Simulation summary

monoclinic HfO2 (P21/c), Mg on Hf's site, net spin 1 μB at charge +1 and 0 μB at charge 0
functional: HSE
remark: the same atoms are lower as another defect; such values missed their lab check
effective phonon energy at charge +1, +1/0 configuration coordinate: 32 meV
structural relaxation energy of the q = 0 state from the atomic positions of the q = +1 state: 1.46 eV
Huang–Rhys factor in charge state 0, starting from the geometry of charge state +1: 34
effective phonon energy at charge 0, +1/0 configuration coordinate: 38 meV
photoluminescence linewidth at 0 K for recombination of a conduction-band electron with the defect in charge state +1: 0.61 eV